{"formula": "slab model of the tetragonal HfO₂ (001) surface (P42/nmc, free-standing, 6 cation layers)", "case": "indexed in a 3.6 × 3.6 × 5.2 Å basis, double-sided HF adsorption, 1 per side per 25 Å² cell", "xc": "LDA on r2SCAN+rVV10 geometries", "remark": "not checked against measurements; the film left that phase as it relaxed, and what it became depends on the search", "slab energy in excess of the bulk crystal and free HF at 0 K, divided by the total area of both surfaces [J/m2]": -0.254, "relative energy (references: bulk monoclinic P21/c and free HF, 0 K) [meV per cation]": 47.4, "reaction energy per HF taken up by the bare film (negative if exothermic) [eV]": -3.177}
{"formula": "unsupported 6-cation-layer (101) slab cleaved from ferroelectric o-ZrO₂ (Pca21)", "case": "polar axis along c, clean surfaces", "xc": "LDA on r2SCAN+rVV10 geometries", "remark": "not checked against measurements; includes the effect of the field from its faces' net charge; it may have no barrier to the lower form; only metastable", "surface excess energy per unit area relative to the parent crystal, averaged over both sides [J/m2]": 1.921, "E − E(bulk monoclinic P21/c) [meV per cation]": 781.0}